Simulation summary

At the r2SCAN+rVV10 level, a (0001)-oriented surface of trigonal SnSb₂Te₃ [P-3m1, trigonal] shows a γ_surf of 0.18 J/m². At the r2SCAN+rVV10 level, orthorhombic Al₂SnS₄ [Cccm, orthorhombic] shows a total magnetic moment per atom of 0.00 Bohr magnetons per atom. According to DFT (r2SCAN), a (101)-oriented surface of tetragonal Li₃DyPd₈Sn₄ [P4/mmm, tetragonal] has a work function φ of 4.04 eV. At the r2SCAN+rVV10 level, rhombohedral Nb₂(PO₄)₃ [R-3c, rhombohedral] shows a heat of formation of -2.62 eV/atom. According to DFT (r2SCAN), orthorhombic LiSc₆Ir₅ [Immm, orthorhombic] has a volume of 16.8 A^3/atom. At the RPBE level, a (110)-oriented surface of tetragonal Ti₅Se₄ [I4/m, tetragonal] shows an adsorption energy of atomic hydrogen at the GGA-RPBE level of 0.04 eV, a ΔE_ads(OH) at the RPBE level of -1.01 eV and a RPBE adsorption energy difference ΔE_H − ΔE_OH of 1.06 eV. According to DFT (r2SCAN), trigonal Rb₄LaSb₃O₈ [P3m1, trigonal] (spin-restricted) has a volume of 21.3 A^3/atom. At the RPBE level, hexagonal MgAu₂Ga [P6₃/mmc, hexagonal] (remark: +1.16 eV and +1.30 eV on other faces) shows an adsorption energy of atomic nitrogen at the GGA-RPBE level of 0.67 eV. At the hybrid DFT (HSE06) level, rhombohedral Cs₄InI₅ [R-3m, rhombohedral] shows a calculated energy gap of 4.04 eV. At the HSE06, as a correction to r2SCAN level, a (001)-oriented surface of tetragonal Rb₂AgLuF₆ [I4/m, tetragonal] (remark: about 1.6 eV more on a face of like energy) shows an E_vac − EC (HSE06) of 0.64 eV and an IP (HSE06, most stable facet) of 5.57 eV. At the optB86b-vdW level, tetragonal Ca₂CdN₂ [I4/mmm, tetragonal] shows a volume of 16.9 A^3/atom. At the DFT (r2SCAN) level, a (100)-oriented surface of monoclinic Zr₂Ni₇ [C2/m, monoclinic] (spin-restricted) shows a work function φ of 4.08 eV.